Calculations on Ca3BaSe4 (P4/mmm, no. 123) with MACE-MPA-0 (machine-learned potential) yield a lowest optical phonon at the zone centre (negative if imaginary) of 48.39 cm⁻¹.